Computed values

crystal; functional; clamped-ion permittivity ε∞ computed with the r2SCAN functional
defect chalcopyrite zinc gallium telluride; r2SCAN; 9.07